DFT results

MnVCo6Si4 (space group C2/m); r2SCAN meta-GGA; DOS within ~0.4 eV of E_F: 0.298 states/eV per atom; spin polarisation of the electronic states near the Fermi level: 90.55 %; highest spin moment of any atom: 3.410 μ_B
Zr4Sc2C3 (space group C2/m); DFT-LDA; DOS within ~0.4 eV of E_F: 0.716 states/eV per atom
CdMnTe2 (space group Pmm2), lattice fixed to that of CdZnTe2; GGA-PBEsol; DOS within ~0.4 eV of E_F: 0.273 states/eV per atom; spin polarisation of the electronic states near the Fermi level: -54.87 %; highest spin moment of any atom: 4.340 μ_B
Sc2HfAlC (space group P4/mmm); GGA-PBEsol; DOS within ~0.4 eV of E_F: 0.391 states/eV per atom; frequency of the highest optical mode at Γ in the computed cell: 585.0 1/cm
LaRh2ZnIn2 (space group Cccm); SG4 (remark: doubtful); DOS within ~0.4 eV of E_F: 0.677 states/eV per atom
PtAu2Hg (space group Cmm2); r2SCAN meta-GGA; DOS within ~0.4 eV of E_F: 0.309 states/eV per atom; frequency of the highest optical mode at Γ in the computed cell: 146.2 1/cm
Ta3C2P (space group P63/mmc), lattice fixed to that of Zr3C2P; GGA-PBEsol; DOS within ~0.4 eV of E_F: 0.506 states/eV per atom
fcc Ru; r2SCAN meta-GGA; DOS within ~0.4 eV of E_F: 1.073 states/eV per atom; Voigt–Reuss–Hill shear modulus: 191.3 GPa; Hill-averaged Young's modulus: 482.1 GPa; stiffness matrix element C11: 504.1 GPa; stiffness matrix element C12: 249.8 GPa; stiffness matrix element C44: 251.7 GPa; vs experiment: Ru (P63/mmc): Young's modulus = 413.7 GPa (annealed); Ru (hcp, P63/mmc): shear modulus = 173 GPa (298 K, annealed)
InGa4AlNSb5 (space group Cm); GGA-PBEsol; DOS within ~0.4 eV of E_F: 0.163 states/eV per atom
HfNb2C3 (space group P-3m1); MS1; DOS within ~0.4 eV of E_F: 0.264 states/eV per atom
WRuIrRh (space group F222); HSE06 hybrid DFT; DOS within ~0.4 eV of E_F: 0.528 states/eV per atom; frequency of the highest optical mode at Γ in the computed cell: 236.2 1/cm
Ni2PtAg3Bi6 (space group R-3), +1% equibiaxial strain in (0001); GGA-PBEsol; DOS within ~0.4 eV of E_F: 0.418 states/eV per atom; ΔE vs. the undeformed cell: 1.846 meV per atom; ⟨σ_∥⟩ (tension positive): 1.278 GPa
Pd7PtIn4 (space group P-1); HSEsol; DOS within ~0.4 eV of E_F: 0.250 states/eV per atom; mixing enthalpy with respect to C2/m Pd2In and C2/m Pt2In: 2.314 meV per atom
Zr4Ti3NbGe4 (space group I-42m); vdW-DF2; DOS within ~0.4 eV of E_F: 0.827 states/eV per atom; mixing enthalpy with respect to P4/nmm ZrTiGe and P4/nmm ZrNbGe: -5.019 meV per atom
Ge3TaC (space group Pm-3m); HSE06 hybrid DFT; DOS within ~0.4 eV of E_F: 0.590 states/eV per atom; frequency of the highest optical mode at Γ in the computed cell: 373.8 1/cm
ordered TaW1.5Mo0.5 (space group Amm2); GGA-PBEsol; DOS within ~0.4 eV of E_F: 0.459 states/eV per atom; Voigt–Reuss–Hill shear modulus: 123.3 GPa; Hill-averaged Young's modulus: 322.2 GPa; frequency of the highest optical mode at Γ in the computed cell: 239.0 1/cm; mixing enthalpy with respect to Cmmm W5Mo and Cmmm Ta5Mo: -92.36 meV per atom; VRH Poisson's ratio: 0.306
Y2CO (space group R-3m); r2SCAN meta-GGA (remark: doubtful: the average over energy may be far from the value at the Fermi level itself, and can even change the other way); DOS within ~0.4 eV of E_F: 0.180 states/eV per atom
B2 CoFe (space group Pm-3m); r2SCAN meta-GGA; DOS within ~0.4 eV of E_F: 0.432 states/eV per atom; spin polarisation of the electronic states near the Fermi level: -37.55 %; highest spin moment of any atom: 3.099 μ_B; vs experiment: ordered moment = 3 μB (B2, for Fe, ordered alloy, approximate value, polarised neutron diffraction)
Sn7Ge (space group I-42m); DFT-LDA; DOS within ~0.4 eV of E_F: 0.494 states/eV per atom; frequency of the highest optical mode at Γ in the computed cell: 155.8 1/cm
ordered Zr0.5Ti0.5Ni3 (space group Cmmm); GGA-PBEsol; DOS within ~0.4 eV of E_F: 0.945 states/eV per atom; Voigt–Reuss–Hill shear modulus: 81.96 GPa; Hill-averaged Young's modulus: 216.2 GPa; frequency of the highest optical mode at Γ in the computed cell: 265.7 1/cm; mixing enthalpy with respect to I4/mmm TiNi3 and I4/mmm ZrNi3: 14.39 meV per atom; VRH Poisson's ratio: 0.319
Fe3Se4 (space group Fd-3m); r2SCAN meta-GGA (remark: not the ground state); DOS within ~0.4 eV of E_F: 0.981 states/eV per atom; spin polarisation of the electronic states near the Fermi level: -24.10 %; highest spin moment of any atom: 3.276 μ_B; vs experiment: Fe3Se4 (monoclinic, pseudo NiAs type, C2/m): ordered moment = 2.27 μB (powder, for Fe, 4.2 K, Fe(2) site, 4(i), neutron diffraction)
Fe6Sn3SiGe2 (space group Immm); TM; DOS within ~0.4 eV of E_F: 0.649 states/eV per atom
HfZrB2 (space group Amm2); r²SCAN+SOC; DOS within ~0.4 eV of E_F: 0.543 states/eV per atom
Ti4Si3GeS4 (space group I-42m); AM05; DOS within ~0.4 eV of E_F: 0.263 states/eV per atom
HfZrNiGa3 (space group R3m); WC; DOS within ~0.4 eV of E_F: 0.778 states/eV per atom
SrPdFeGe2 (space group F222); HSE06 hybrid DFT (remark: doubtful: the cell isn't fully relaxed); DOS within ~0.4 eV of E_F: 0.328 states/eV per atom; spin polarisation of the electronic states near the Fermi level: 8.36 %; highest spin moment of any atom: 3.356 μ_B
ordered Sn2Te0.5S2.5 (space group Cm); r²SCAN+rVV10; DOS within ~0.4 eV of E_F: 0.339 states/eV per atom; Voigt–Reuss–Hill shear modulus: 17.14 GPa; Hill-averaged Young's modulus: 44.23 GPa; frequency of the highest optical mode at Γ in the computed cell: 273.7 1/cm; VRH Poisson's ratio: 0.290
LaCd2 (space group P6/mmm); HISS; DOS within ~0.4 eV of E_F: 0.666 states/eV per atom
CoF3 (space group R-3c); r²SCAN+rVV10 (remark: doubtful: the run may have ended in a false, metastable or unconverged electronic or spin state); DOS within ~0.4 eV of E_F: 0.339 states/eV per atom; spin polarisation of the electronic states near the Fermi level: -91.42 %
TaNbCo4Al6 (space group I4/mmm), -1% biaxial strain in the (100) plane; r2SCAN meta-GGA; DOS within ~0.4 eV of E_F: 0.479 states/eV per atom; ΔE vs. the undeformed cell: 2.746 meV per atom; ⟨σ_∥⟩ (tension positive): -3.399 GPa
WAl (space group I41/amd); r²SCAN+D3(BJ)-ATM (remark: doubtful); DOS within ~0.4 eV of E_F: 0.276 states/eV per atom; relative energy E_rel (reference: P4/nmm structure): 48.74 meV per atom
HfTi2V6Mn3 (space group Immm), -2.4% equibiaxial strain in (001); r2SCAN meta-GGA; DOS within ~0.4 eV of E_F: 0.973 states/eV per atom; ΔE vs. the undeformed cell: 17.27 meV per atom; ⟨σ_∥⟩ (tension positive): -8.603 GPa